First-principles data

| Compound | Space group | Case | Theory | Remark | Result |
|---|---|---|---|---|---|
| cubic Cu | Fm-3m, no. 225 | vacancy-assisted Rh migration, substitutional on the Cu site, paired with V_Cu | r2SCAN | - | net Bader charge of the Rh atom in the transition state -0.27 e; μ(Rh) at the transition state 0 μB; defect relaxation volume in the saddle-point configuration 0.0 Å^3; minimum Rh-Cu distance at the transition state 2.41 Å |
| interstitial Rh in amorphous HfAl2O5 | - | charge q = 0, average of all cells | r2SCAN | a learned potential made the glass | Bader atomic charge of Rh at the migration starting point 0.03 e; total magnetic moment in the initial state of migration 1 μB; shortest interatomic distance to Rh in the initial state of migration 2.02 Å; E_strain of the glass (initial state of migration) 1.24 eV |